Calculated properties

Crystal, Symmetry, Functional, Distance to the next valence band [eV]
RhIr(BO₃)₂, R3̄, r2SCAN, 0.06